Relaxed structures from a DFT study of interstitial N at the threading screw (c-type) dislocation in GaN (P63mc)

They can include metastable forms and reference structures, such as a clean host or a free molecule. Learned potentials proposed many of the starting structures, and made any amorphous part.

The defect in the dipole's cell (Ga336N337, charge -1), relaxed in r2SCAN:
673
Lattice="17.5781 -19.2567 2.5678 20.6375 19.2567 -2.5087 0 0 10.3674" pbc="T T T"
N 15.374 13.314 -1.371
N 16.96 10.545 -1.329
N 23.311 10.561 -1.304
N 24.898 13.321 -1.287
N 20.135 10.556 -1.238
N 18.544 13.318 -1.172
N 21.723 13.321 -1.151
N 23.301 16.086 -0.978
Ga 13.747 8.71 -0.911
Ga 26.524 8.712 -0.898
N 20.126 16.08 -0.926
Ga 15.341 11.466 -0.787
Ga 15.34 5.958 -0.657
Ga 24.916 5.985 -0.697
Ga 16.937 8.713 -0.679
Ga 23.328 8.723 -0.674
Ga 24.928 11.465 -0.732
Ga 20.133 8.719 -0.599
Ga 18.534 11.465 -0.608
Ga 21.731 11.467 -0.592
Ga 18.536 5.969 -0.513
Ga 21.728 5.977 -0.526
Ga 16.933 14.217 -0.547
Ga 23.325 14.214 -0.5
Ga 23.313 3.241 -0.376
Ga 20.129 14.21 -0.444
Ga 16.945 3.219 -0.331
Ga 20.133 3.229 -0.292
N 4.26 3.242 -0.241
Ga 18.528 16.957 -0.212
Ga 21.714 16.96 -0.207
Ga 12.194 0.464 0.023
Ga 15.374 0.47 -0.01
Ga 18.549 0.473 -0.005
Ga 21.706 0.485 -0.009
N 32.809 3.184 0.041
N 7.501 3.233 0.064
N 9.265 0.389 0.237
Ga 2.644 2.287 0.245
Ga 23.365 -2.264 0.358
Ga 5.836 2.286 0.361
Ga 34.466 2.267 0.418
Ga 13.818 -2.285 0.481
N 31.227 5.94 0.479
N 9.055 5.957 0.506
Ga 26.552 -2.202 0.578
N 29.581 3.148 0.621
Ga 31.228 2.177 0.735
N 10.62 8.714 0.7
N 29.655 8.713 0.731
Ga 24.969 -5.012 0.771
N 8.948 -3.153 0.78
N 10.74 3.22 0.811
N 7.431 -5.935 0.921
Ga 12.239 -5.03 0.909
Ga 10.632 -2.248 0.94
Ga 9.054 2.387 0.877
Ga 7.399 5.036 0.878
Ga 32.868 4.993 0.863
N 28.066 5.935 0.906
N 12.221 5.954 0.976
N 13.79 8.712 1.046
Ga 10.648 -7.782 1.142
Ga 26.558 -7.784 1.082
N 26.488 8.715 1.058
Ga 28.114 -5.02 1.189
N 31.369 -3.153 1.18
Ga 8.988 7.787 1.153
N 15.382 11.466 1.168
N 24.901 11.486 1.223
N 5.819 -3.172 1.323
N 26.535 3.105 1.31
Ga 29.702 4.96 1.299
N 15.367 5.931 1.3
N 24.912 5.931 1.257
N 16.959 8.701 1.276
N 23.317 8.711 1.281
N 18.55 11.471 1.346
Ga 9.062 -4.994 1.365
N 27.847 0.075 1.443
N 13.795 3.144 1.44
Ga 10.584 5.031 1.395
N 18.545 5.941 1.442
N 21.727 5.946 1.429
N 20.136 8.709 1.355
N 21.726 11.476 1.361
N 16.972 14.236 1.406
Ga 7.478 -7.784 1.496
Ga 29.735 -7.778 1.454
N 29.15 -0.512 1.499
Ga 12.163 7.797 1.541
Ga 28.114 7.768 1.532
N 20.139 14.235 1.51
N 23.311 14.246 1.455
N 34.522 -3.166 1.557
Ga 29.646 -2.377 1.569
N 16.962 3.173 1.626
N 23.323 3.174 1.579
Ga 31.325 -5.023 1.706
N 7.17 -0.377 1.67
N 20.141 3.183 1.664
Ga 26.524 10.546 1.711
Ga 13.751 10.553 1.656
N 18.551 16.994 1.742
N 21.719 16.998 1.748
Ga 5.878 -5.041 1.789
N 4.181 -0.396 1.817
Ga 28.202 2.031 1.795
Ga 26.547 4.99 1.783
Ga 15.343 7.793 1.843
Ga 24.936 7.785 1.833
Ga 7.4 -2.259 1.895
N 1.057 -0.415 1.871
N 33.036 -0.371 1.906
N 36.139 -0.415 1.948
N 15.401 0.399 1.945
N 21.731 0.424 1.946
N 24.902 0.382 1.899
Ga 13.749 5.035 1.871
Ga 16.942 10.543 1.901
Ga 23.335 10.548 1.925
Ga 15.35 13.288 1.86
Ga 24.93 13.306 1.941
N 12.245 0.295 1.978
N 18.565 0.422 1.95
Ga 18.54 7.798 1.996
Ga 21.738 7.8 1.993
Ga 20.137 10.548 1.992
Ga 12.227 2.224 2.056
Ga 16.946 5.048 2.095
Ga 23.341 5.047 2.058
Ga 18.537 13.294 2.057
Ga 21.734 13.297 2.078
Ga 4.256 -2.286 2.198
N 20.187 -2.329 2.249
Ga 32.909 -2.269 2.201
N 29.907 0.385 2.243
N 2.639 2.35 2.201
Ga 24.949 2.288 2.217
Ga 20.142 5.053 2.151
Ga 23.327 16.05 2.249
N 15.415 -16.028 2.332
N 18.626 -16.022 2.266
N 17.002 -2.337 2.273
N 23.38 -2.34 2.318
Ga 8.809 0.344 2.312
Ga 15.375 2.292 2.316
N 5.817 2.378 2.311
Ga 20.13 16.04 2.301
N 13.828 -2.361 2.433
Ga 18.556 2.303 2.387
Ga 21.746 2.307 2.371
N 34.496 2.355 2.382
N 17.012 -13.289 2.516
N 20.22 -13.284 2.519
N 18.603 -5.074 2.481
N 21.798 -5.072 2.526
N 18.611 -10.55 2.612
N 17.007 -7.815 2.632
N 20.208 -7.811 2.617
N 15.41 -5.083 2.583
N 26.595 -2.405 2.576
Ga 2.624 0.46 2.605
Ga 5.728 0.472 2.593
N 13.796 -13.299 2.669
N 23.431 -13.286 2.697
N 15.405 -10.556 2.692
N 21.817 -10.549 2.688
N 24.991 -5.079 2.726
Ga 16.991 -0.452 2.694
Ga 26.454 -0.505 2.724
Ga 20.157 -0.447 2.688
Ga 23.321 -0.444 2.692
Ga 34.589 0.453 2.735
Ga 37.702 0.455 2.693
N 31.346 2.553 2.704
Ga 17.029 -16.973 2.823
N 13.808 -7.822 2.798
N 23.407 -7.81 2.753
Ga 13.838 -0.459 2.752
Ga 31.679 0.665 2.804
N 8.97 2.272 2.833
N 7.429 5.063 2.832
N 32.89 5.139 2.816
N 12.197 -10.55 2.915
N 25.019 -10.546 2.92
N 12.227 -5.096 2.861
N 10.676 -2.424 2.9
N 26.603 -7.788 3.039
Ga 18.602 -3.203 2.971
Ga 21.781 -3.197 3.001
Ga 4.216 3.214 2.986
Ga 15.424 -14.228 3.143
Ga 18.615 -14.221 3.072
N 10.606 -7.782 3.099
Ga 15.434 -3.213 3.064
Ga 10.716 -0.538 3.111
N 9.034 7.773 3.112
Ga 21.8 -14.219 3.155
Ga 17.018 -11.473 3.246
Ga 20.204 -11.466 3.246
Ga 17.02 -5.964 3.203
Ga 20.198 -5.955 3.179
N 28.202 -5.03 3.153
Ga 24.965 -3.2 3.168
Ga 15.427 -8.725 3.345
Ga 18.611 -8.714 3.26
Ga 21.793 -8.71 3.324
Ga 23.377 -5.953 3.306
N 9.008 -4.999 3.326
Ga 7.384 3.182 3.277
Ga 32.958 3.284 3.284
N 29.64 5.022 3.259
Ga 13.827 -11.48 3.395
Ga 23.388 -11.464 3.407
N 29.784 -7.78 3.411
Ga 13.847 -5.982 3.385
Ga 12.297 -3.247 3.365
N 10.629 4.977 3.357
Ga 24.976 -8.704 3.539
N 7.433 -7.766 3.454
N 29.913 -2.357 3.498
N 12.204 7.761 3.5
N 28.069 7.781 3.489
Ga 12.234 -8.719 3.573
Ga 26.557 -5.934 3.606
N 13.788 10.54 3.612
Ga 10.646 -11.496 3.682
Ga 10.651 -5.946 3.728
N 5.846 -4.988 3.748
N 31.399 -5.036 3.66
Ga 28.191 -3.181 3.725
N 27.965 2.22 3.725
N 26.461 5.03 3.734
Ga 8.983 5.933 3.731
Ga 31.291 5.934 3.696
N 26.488 10.553 3.667
Ga 29.673 3.165 3.823
N 13.794 4.992 3.828
N 15.373 7.773 3.799
N 24.895 7.793 3.787
N 15.368 13.321 3.814
Ga 9.061 -8.716 3.899
Ga 28.15 -8.7 3.874
N 7.43 -2.176 3.854
N 18.547 7.787 3.95
N 21.721 7.794 3.946
Ga 10.573 8.71 3.927
N 16.959 10.548 3.855
N 20.135 10.555 3.945
N 23.312 10.557 3.879
N 24.897 13.321 3.897
Ga 29.741 -5.944 4.043
Ga 9.078 -3.174 3.984
N 12.24 2.18 4.002
Ga 10.566 3.143 4.004
N 16.961 5.018 4.049
N 23.3 5.033 4.011
Ga 29.701 8.704 3.956
N 18.542 13.32 4.012
N 21.722 13.322 4.033
Ga 7.477 -5.944 4.148
Ga 29.841 -0.51 4.112
N 20.132 5.03 4.104
Ga 28.114 5.943 4.133
N 4.259 -2.238 4.155
N 32.977 -2.246 4.153
N 24.858 2.262 4.17
Ga 12.154 5.941 4.203
N 23.297 16.088 4.206
N 15.376 2.251 4.269
N 18.548 2.268 4.341
N 21.715 2.273 4.325
Ga 13.748 8.711 4.273
Ga 26.525 8.71 4.284
N 20.118 16.084 4.258
Ga 31.345 -3.237 4.436
Ga 15.339 11.471 4.396
Ga 5.899 -3.185 4.547
N 5.857 0.534 4.526
Ga 26.509 3.225 4.484
Ga 15.342 5.958 4.527
Ga 24.926 5.97 4.48
Ga 16.937 8.714 4.505
Ga 23.332 8.718 4.508
Ga 24.927 11.465 4.451
N 16.963 -0.491 4.648
N 20.136 -0.485 4.641
N 23.28 -0.493 4.644
N 2.66 0.5 4.557
N 37.7 0.493 4.647
Ga 20.135 8.718 4.585
Ga 18.533 11.465 4.575
Ga 21.732 11.466 4.591
Ga 16.929 14.219 4.633
N 13.769 -0.509 4.708
N 26.367 -0.513 4.678
N 31.432 0.51 4.725
N 34.541 0.49 4.691
Ga 13.74 3.206 4.662
Ga 18.538 5.969 4.67
Ga 21.733 5.973 4.657
Ga 20.127 14.212 4.74
Ga 23.324 14.215 4.683
N 17.038 -16.916 4.78
Ga 34.515 -3.217 4.775
Ga 23.326 3.233 4.804
N 18.586 -3.228 4.926
Ga 7.51 -0.409 4.909
Ga 27.981 0.487 4.851
N 4.261 3.242 4.943
Ga 16.947 3.218 4.853
Ga 20.138 3.226 4.891
N 18.62 -14.172 5.027
N 15.384 -3.234 5.021
N 21.785 -3.229 4.958
Ga 18.516 16.957 4.975
Ga 21.708 16.961 4.977
N 15.428 -14.169 5.099
N 21.812 -14.165 5.109
N 20.203 -5.966 5.133
N 24.987 -3.24 5.128
Ga 1.075 -0.465 5.104
Ga 4.269 -0.454 5.052
N 10.464 -0.407 5.091
Ga 24.85 0.509 5.118
N 17.015 -11.437 5.2
N 20.214 -11.437 5.199
N 18.609 -8.702 5.213
N 17 -5.966 5.157
Ga 32.944 -0.489 5.174
Ga 36.117 -0.475 5.188
Ga 12.194 0.464 5.207
Ga 15.376 0.47 5.173
Ga 18.554 0.473 5.179
Ga 21.72 0.481 5.174
N 7.501 3.233 5.248
N 32.863 3.245 5.238
N 13.82 -11.42 5.349
N 15.408 -8.698 5.299
N 21.812 -8.706 5.278
N 13.792 -5.966 5.341
N 23.408 -5.971 5.263
N 12.162 -3.21 5.328
N 23.416 -11.446 5.361
N 9.264 0.388 5.422
Ga 2.647 2.287 5.43
Ga 18.624 -16.047 5.496
N 12.198 -8.704 5.529
N 25.017 -8.713 5.496
Ga 16.998 -2.284 5.502
Ga 20.182 -2.279 5.477
Ga 23.366 -2.268 5.545
Ga 5.837 2.286 5.545
Ga 15.455 -16.047 5.558
N 10.61 -11.466 5.639
N 26.618 -5.95 5.565
Ga 34.488 2.273 5.609
Ga 17.028 -13.296 5.746
Ga 20.205 -13.293 5.749
N 10.588 -5.942 5.687
Ga 18.604 -5.034 5.711
N 28.264 -3.163 5.671
Ga 13.819 -2.285 5.664
N 9.055 5.956 5.69
N 31.241 5.959 5.658
Ga 18.613 -10.542 5.843
N 28.199 -8.719 5.831
Ga 20.203 -7.787 5.847
Ga 15.42 -5.04 5.813
Ga 21.789 -5.03 5.756
Ga 26.547 -2.278 5.758
N 29.601 3.196 5.785
Ga 13.861 -13.27 5.899
Ga 23.384 -13.298 5.924
Ga 15.433 -10.537 5.922
Ga 21.796 -10.541 5.918
N 9.019 -8.709 5.856
Ga 17.019 -7.788 5.863
Ga 31.292 2.242 5.851
N 10.62 8.714 5.884
N 29.656 8.721 5.914
Ga 13.83 -7.795 6.027
Ga 23.387 -7.786 5.984
N 29.79 -5.945 5.999
Ga 24.967 -5.023 5.964
N 8.947 -3.153 5.964
N 10.74 3.22 5.995
Ga 12.237 -10.551 6.14
Ga 24.982 -10.547 6.147
N 7.43 -5.934 6.105
Ga 12.239 -5.029 6.092
Ga 10.632 -2.248 6.124
Ga 9.054 2.386 6.061
Ga 7.399 5.035 6.062
Ga 32.888 5.026 6.061
N 28.066 5.951 6.091
N 12.22 5.954 6.159
N 13.79 8.71 6.229
N 26.486 8.721 6.241
Ga 10.647 -7.78 6.325
Ga 26.568 -7.772 6.264
Ga 8.988 7.787 6.337
Ga 28.149 -4.98 6.369
N 31.346 -3.136 6.385
N 26.472 3.176 6.438
N 24.896 5.953 6.435
N 15.384 11.461 6.35
N 24.9 11.489 6.407
Ga 9.061 -4.993 6.548
N 5.817 -3.171 6.507
Ga 29.717 4.999 6.477
N 15.367 5.93 6.484
N 16.959 8.7 6.459
N 20.134 8.71 6.538
N 23.311 8.718 6.462
N 18.551 11.469 6.529
N 21.725 11.478 6.544
Ga 29.736 -7.774 6.638
N 13.796 3.144 6.623
Ga 10.584 5.03 6.578
N 18.545 5.941 6.625
N 21.723 5.95 6.611
N 16.976 14.231 6.588
N 23.312 14.247 6.638
Ga 7.477 -7.784 6.68
N 34.514 -3.161 6.734
Ga 12.162 7.797 6.725
Ga 28.115 7.782 6.716
N 20.14 14.235 6.693
Ga 29.722 -2.124 6.77
N 28.241 0.363 6.847
N 16.963 3.172 6.81
N 20.142 3.183 6.847
N 23.321 3.184 6.763
Ga 13.752 10.551 6.839
Ga 31.312 -5.008 6.886
N 7.166 -0.376 6.854
Ga 28.129 2.313 6.922
Ga 26.523 10.551 6.895
N 18.556 16.992 6.928
N 21.722 16.998 6.932
Ga 5.877 -5.04 6.973
N 4.172 -0.396 7.002
Ga 26.524 5.038 6.962
Ga 15.343 7.792 7.027
Ga 24.929 7.8 7.017
Ga 15.356 13.28 7.041
Ga 7.398 -2.259 7.079
N 1.034 -0.413 7.058
N 32.861 -0.375 7.132
N 36.076 -0.413 7.142
N 29.557 -0.229 7.059
N 15.403 0.399 7.129
N 18.572 0.422 7.134
N 21.749 0.426 7.129
N 24.929 0.42 7.065
Ga 13.749 5.035 7.054
Ga 16.943 10.54 7.084
Ga 23.333 10.553 7.109
Ga 24.931 13.308 7.124
N 12.246 0.295 7.161
Ga 12.227 2.224 7.24
Ga 23.335 5.055 7.242
Ga 18.54 7.797 7.18
Ga 21.736 7.803 7.176
Ga 20.137 10.548 7.175
Ga 18.54 13.291 7.24
Ga 16.945 5.048 7.278
Ga 20.141 5.054 7.334
Ga 21.735 13.298 7.262
Ga 4.253 -2.286 7.382
N 20.194 -2.327 7.433
Ga 32.895 -2.286 7.386
N 2.63 2.349 7.385
Ga 24.943 2.315 7.416
Ga 23.328 16.051 7.433
N 15.428 -16.021 7.515
N 18.63 -16.02 7.451
N 17.006 -2.336 7.457
N 23.397 -2.326 7.504
Ga 8.806 0.344 7.497
Ga 15.375 2.292 7.499
N 5.813 2.378 7.494
Ga 20.134 16.039 7.486
N 13.83 -2.361 7.616
Ga 18.557 2.303 7.571
Ga 21.746 2.31 7.553
N 34.455 2.34 7.564
N 17.017 -13.285 7.701
N 20.222 -13.283 7.704
N 18.606 -5.071 7.665
N 21.803 -5.066 7.71
N 26.632 -2.391 7.722
N 18.614 -10.547 7.796
N 17.01 -7.812 7.816
N 20.211 -7.807 7.801
N 15.412 -5.081 7.767
Ga 26.525 -0.469 7.794
Ga 2.61 0.459 7.788
Ga 5.723 0.472 7.777
N 31.223 2.395 7.843
N 13.812 -13.279 7.857
N 23.432 -13.286 7.881
N 15.411 -10.548 7.876
N 21.818 -10.546 7.872
N 23.41 -7.803 7.939
N 24.998 -5.058 7.918
Ga 13.839 -0.459 7.935
Ga 16.995 -0.452 7.877
Ga 20.167 -0.444 7.87
Ga 23.35 -0.432 7.882
Ga 34.475 0.443 7.91
Ga 31.244 0.496 7.913
Ga 37.664 0.452 7.875
Ga 17.035 -16.972 8.01
N 13.811 -7.819 7.981
N 12.228 -5.094 8.045
N 8.968 2.271 8.016
N 7.427 5.062 8.015
N 32.853 5.064 8.014
N 12.203 -10.542 8.098
N 25.019 -10.546 8.103
N 10.677 -2.423 8.084
N 26.602 -7.791 8.22
Ga 15.437 -3.212 8.248
Ga 18.607 -3.201 8.155
Ga 21.793 -3.189 8.184
Ga 4.21 3.212 8.169
Ga 15.431 -14.223 8.33
Ga 18.618 -14.22 8.257
Ga 21.801 -14.218 8.339
N 10.607 -7.778 8.283
N 28.207 -5.046 8.326
Ga 10.716 -0.537 8.293
N 9.033 7.771 8.295
Ga 17.021 -11.47 8.431
Ga 20.206 -11.464 8.431
Ga 18.613 -8.712 8.444
Ga 17.023 -5.961 8.387
Ga 20.203 -5.951 8.362
Ga 24.991 -3.166 8.358
Ga 32.858 3.173 8.448
N 29.641 5.026 8.44
Ga 15.43 -8.72 8.531
Ga 21.795 -8.706 8.508
Ga 23.383 -5.943 8.491
N 9.009 -4.997 8.509
Ga 12.298 -3.245 8.548
Ga 7.382 3.182 8.46
N 10.628 4.976 8.54
Ga 13.834 -11.468 8.583
Ga 23.388 -11.463 8.59
N 7.433 -7.763 8.637
N 29.784 -7.784 8.596
Ga 13.849 -5.979 8.568
Ga 24.976 -8.704 8.722
N 12.204 7.76 8.683
N 28.069 7.785 8.673
Ga 12.237 -8.714 8.756
Ga 26.558 -5.937 8.783
N 31.403 -5.053 8.839
N 29.913 -2.348 8.764
N 13.788 10.539 8.795
Ga 10.65 -11.481 8.864
Ga 10.652 -5.944 8.911
N 5.846 -4.987 8.931
Ga 28.201 -3.207 8.878
N 27.916 2.367 8.851
N 26.444 5.058 8.918
Ga 8.981 5.931 8.914
Ga 31.287 5.93 8.889
N 26.488 10.555 8.851
N 7.431 -2.176 9.038
Ga 29.646 3.188 9.044
N 13.793 4.992 9.012
N 15.373 7.773 8.983
N 24.889 7.804 8.972
Ga 9.062 -8.71 9.083
Ga 28.149 -8.701 9.057
N 18.546 7.787 9.133
N 21.719 7.797 9.13
Ga 10.572 8.708 9.111
Ga 29.702 8.703 9.142
Ga 29.743 -5.949 9.229
Ga 9.079 -3.173 9.168
N 12.239 2.18 9.185
Ga 10.565 3.143 9.187
N 16.959 5.018 9.233
N 23.294 5.041 9.195
Ga 7.478 -5.942 9.332
N 32.997 -2.265 9.334
N 4.261 -2.237 9.338
N 20.129 5.032 9.287
Ga 28.109 5.95 9.318
N 24.856 2.287 9.37
Ga 12.153 5.94 9.386
N 15.374 2.25 9.453
N 18.545 2.268 9.525
N 21.707 2.277 9.507
Ga 31.371 -3.261 9.606
Ga 5.9 -3.184 9.731
Ga 29.741 -0.619 9.685
N 26.282 -0.516 9.703
N 2.66 0.501 9.739
N 5.857 0.535 9.709
Ga 26.486 3.276 9.731
N 16.959 -0.491 9.831
N 20.127 -0.485 9.823
N 23.26 -0.484 9.831
N 37.697 0.493 9.826
Ga 27.847 0.605 9.794
Ga 13.739 3.206 9.846
N 13.768 -0.51 9.891
N 31.351 0.423 9.898
N 34.533 0.491 9.856
N 17.018 -16.918 9.965
Ga 34.526 -3.226 9.966
N 18.585 -3.23 10.109
N 21.784 -3.228 10.139
Ga 7.511 -0.407 10.092
N 18.613 -14.176 10.211
N 15.383 -3.235 10.204
Ga 4.269 -0.454 10.234
N 15.414 -14.184 10.284
N 21.808 -14.167 10.292
N 16.998 -5.97 10.341
N 20.202 -5.967 10.316
N 25 -3.216 10.317
Ga 1.074 -0.464 10.284
Ga 32.938 -0.49 10.305
N 10.464 -0.407 10.274
Ga 24.84 0.503 10.297
N 17.01 -11.444 10.384
N 20.211 -11.439 10.383
N 18.607 -8.705 10.396
N 23.408 -5.966 10.446
Ga 36.111 -0.472 10.358
N 13.807 -11.449 10.537
N 23.413 -11.448 10.544
N 15.403 -8.709 10.484
N 21.811 -8.705 10.462
N 13.791 -5.968 10.525
N 12.162 -3.211 10.512
Ga 15.421 -16.063 10.743
Ga 18.611 -16.051 10.679
N 12.198 -8.709 10.713
N 25.011 -8.719 10.679
N 26.601 -5.972 10.742
Ga 16.997 -2.284 10.685
Ga 20.18 -2.279 10.66
N 10.61 -11.472 10.822
N 28.196 -3.225 10.832
Ga 17.016 -13.305 10.93
Ga 20.2 -13.296 10.932
N 10.589 -5.943 10.871
Ga 18.603 -5.036 10.894
Ga 21.788 -5.029 10.939
Ga 18.608 -10.546 11.027
N 9.02 -8.709 11.04
N 28.196 -8.721 11.015
Ga 17.015 -7.794 11.047
Ga 20.2 -7.788 11.031
Ga 15.419 -5.042 10.997
Ga 13.832 -13.312 11.082
Ga 23.381 -13.3 11.107
Ga 15.423 -10.552 11.106
Ga 21.794 -10.542 11.101
Ga 13.829 -7.798 11.212
Ga 23.386 -7.784 11.167
N 29.783 -5.944 11.188
Ga 12.236 -10.556 11.326
Ga 24.978 -10.551 11.331
